DFT results

scandium telluride ScTe (space group #194), S at the Te position (S_Te) (site 2 of 2), x_S = 6.25%; DFT-PBEsol (remark: doubtful: the average over energy may be far from the value at the Fermi level itself, and can even change the other way); near-Fermi-level density of states (DOS, window half-width ≈ 0.4 eV): 0.642 states/eV per atom
MoRu5Al4 intermetallic (space group #123); TM; near-Fermi-level density of states (DOS, window half-width ≈ 0.4 eV): 0.692 states/eV per atom
PdAu7Ag4 intermetallic (space group #2), neutral Au vacancy (V_Au) (site 3 of 4), supercell of 24 atoms; DFT-HSE06; near-Fermi-level density of states (DOS, window half-width ≈ 0.4 eV): 0.237 states/eV per atom
Zr2Ir3In2 intermetallic (space group #166); MVS; near-Fermi-level density of states (DOS, window half-width ≈ 0.4 eV): 0.278 states/eV per atom
CaPt4Al6 intermetallic (space group #187), neutral Pt antisite on the Ca site (Pt_Ca), supercell of 66 atoms; DFT-PBEsol; near-Fermi-level density of states (DOS, window half-width ≈ 0.4 eV): 0.391 states/eV per atom
Ti4N (space group Cmmm), As substituting for N, 1 in 6; DFT-PBEsol; near-Fermi-level density of states (DOS, window half-width ≈ 0.4 eV): 0.936 states/eV per atom
lanthanum zirconium nitride LaZrN2 (space group #166), C at the N position (C_N), substitution level 1/14; r²SCAN+rVV10; near-Fermi-level density of states (DOS, window half-width ≈ 0.4 eV): 0.260 states/eV per atom
Y8GaAl2 intermetallic (space group #2), neutral interstitial Y (Y_i), supercell of 33 atoms; mBEEF; near-Fermi-level density of states (DOS, window half-width ≈ 0.4 eV): 0.882 states/eV per atom